crystal, symmetry, case, functional, remark, result
InGaZnO4, P2/m, "interstitial H next to interstitial O, with its cations ordered, net spin 1 μB at charge 0 and 0 μB at charge -1", HSE06, one charge is never the lowest (negative U); such values missed their lab check, "E(q = 0, Req of q = -1) − E(q = 0, Req of q = 0) 0.97 eV; S (q = 0, from the q = -1 geometry) 43; ħΩ (charge 0, 0/-1 configuration coordinate) 18 meV; E(q = -1, Req of q = 0) − E(q = -1, Req of q = -1) 1.67 eV; S (q = -1, from the q = 0 geometry) 53; ħΩ (charge -1, 0/-1 configuration coordinate) 28 meV"
diamond cubic Si, -, "Te_Si, total magnetic moment 1 μB for q = +1 and 0 μB for q = 0", HSE06, such values missed their lab check, "E(q = +1, Req of q = 0) − E(q = +1, Req of q = +1) 0.02 eV; S (q = +1, from the q = 0 geometry) 0.42; ħΩ (charge +1, +1/0 configuration coordinate) 37 meV; E(q = 0, Req of q = +1) − E(q = 0, Req of q = 0) 0.01 eV; S (q = 0, from the q = +1 geometry) 0.41; ħΩ (charge 0, +1/0 configuration coordinate) 35 meV"
wurtzite GaN, "P6_3mc, #186", "Rh_i, total magnetic moment 2 μB for q = +1 and 1 μB for q = 0", r²SCAN, from an extrapolated curve; such values missed their lab check, "E(q = 0, Req of q = +1) − E(q = 0, Req of q = 0) 2.03 eV"
α-quartz SiO2, -, "Cu_i, total magnetic moment 0 μB for q = +1 and 1 μB for q = 0", DD-r²SCAN, one charge is never the lowest (negative U); such values missed their lab check, "E(q = +1, Req of q = 0) − E(q = +1, Req of q = +1) 3.18 eV"
4H-SiC, "P6_3mc, #186", "Ni_Si, at the h site of Si, total magnetic moment 1 μ_B for q = +1 and 2 μ_B for q = 0", HSE06, such values missed their lab check, "E(q = +1, Req of q = 0) − E(q = +1, Req of q = +1) 0.27 eV; S (q = +1, from the q = 0 geometry) 4.2; ħΩ (charge +1, +1/0 configuration coordinate) 52 meV; E(q = 0, Req of q = +1) − E(q = 0, Req of q = 0) 0.29 eV; S (q = 0, from the q = +1 geometry) 4.4; ħΩ (charge 0, +1/0 configuration coordinate) 56 meV"
monoclinic HfO2, -, "Mn_Hf, total magnetic moment 4 μB for q = -1 and 5 μB for q = -2", r²SCAN, such values missed their lab check, "E(q = -1, Req of q = -2) − E(q = -1, Req of q = -1) 1.21 eV; S (q = -1, from the q = -2 geometry) 28; ħΩ (charge -1, -1/-2 configuration coordinate) 38 meV; E(q = -2, Req of q = -1) − E(q = -2, Req of q = -2) 1.39 eV; S (q = -2, from the q = -1 geometry) 37; ħΩ (charge -2, -1/-2 configuration coordinate) 33 meV"
ZrHfO4, "Pc, #7", "Pt_Hf, net magnetization 0 μB (q = -2), 1 μB (q = -3), metastable geometry for q = -3", HISS, one charge is never the lowest (negative U); such values missed their lab check, "E(q = -2, Req of q = -3) − E(q = -2, Req of q = -2) 1.64 eV; S (q = -2, from the q = -3 geometry) 32; ħΩ (charge -2, -2/-3 configuration coordinate) 48 meV; E(q = -3, Req of q = -2) − E(q = -3, Req of q = -3) 1.48 eV; S (q = -3, from the q = -2 geometry) 33; ħΩ (charge -3, -2/-3 configuration coordinate) 40 meV"
β-Si3N4, "P6_3/m, #176", "Cd_Si, total magnetic moment 1 μB for q = +1 and 2 μB for q = 0", DD-r²SCAN, the spin is unsure; a lower electronic state was found; such values missed their lab check, "E(q = 0, Req of q = +1) − E(q = 0, Req of q = 0) 4.23 eV"
alpha-Al2O3, -, "Co_i, total magnetic moment 2 μB for q = +1 and 1 μB for q = 0", DD-r²SCAN, one charge is never the lowest (negative U); from an extrapolated curve; such values missed their lab check, "E(q = 0, Req of q = +1) − E(q = 0, Req of q = 0) 2.62 eV; S (q = 0, from the q = +1 geometry) 74"
Ge-I, -, "Nb_Ge, total magnetic moment 1 μB for q = 0 and 2 μB for q = -1", HISS, such values missed their lab check, "E(q = 0, Req of q = -1) − E(q = 0, Req of q = 0) 0.03 eV; S (q = 0, from the q = -1 geometry) 2.1; ħΩ (charge 0, 0/-1 configuration coordinate) 16 meV; E(q = -1, Req of q = 0) − E(q = -1, Req of q = -1) 0.03 eV; S (q = -1, from the q = 0 geometry) 2.1; ħΩ (charge -1, 0/-1 configuration coordinate) 17 meV"
beta-Ga2O3, "C2/m, #12", "C_O, O site with Ga coordination number 3 and average bond distance 1.87 Å, supercell moment 1 μB for charge +5, 0 μB for charge +4", HSE06, it has rearranged away from the named sites; the same atoms are lower as another defect; an unsure charge correction; such values missed their lab check, "E(q = +5, Req of q = +4) − E(q = +5, Req of q = +5) 1.33 eV; E(q = +4, Req of q = +5) − E(q = +4, Req of q = +4) 2.27 eV"
A-type La2O3, -, "Vac_O, O site with La coordination number 6 and average bond distance 2.73 Å, supercell moment 0 μB for charge 0, 1 μB for charge -1", DD-r²SCAN, one charge is never the lowest (negative U); such values missed their lab check, "E(q = 0, Req of q = -1) − E(q = 0, Req of q = 0) 1.03 eV; S (q = 0, from the q = -1 geometry) 30; ħΩ (charge 0, 0/-1 configuration coordinate) 29 meV; ħΩ (charge -1, 0/-1 configuration coordinate) 28 meV"